Calculated properties

formula, symmetry, system, theory, remark, average volume per atom [Å³ per atom]
TiZrNbN2, R3m, -, PBEsol, -, 12.4
Mn2HgS2Te, "I-4m2, no. 119", -, r2SCAN, not the ground state, 26.6
Ni3Ga, "Fm-3m, no. 225", -, PBEsol, -, 11.0
TaNbSn4, I422, +4.5% biaxial strain in the (110) plane, HSE06, -, 23.6
TiAlO3, "R3m, no. 160", -, r2SCAN, -, 10.3
RbNa2Tl3I6, "C2/m, no. 12", -, PET-OMAD-S (machine-learned potential), -, 39.4
Sn8GePb7, "P-4, no. 81", pressurized to 0.5 GPa, r2SCAN, -, 36.9
CsAgS3, "C2/c, no. 15", (001) in-plane biaxial strain of +1%, r2SCAN, -, 28.9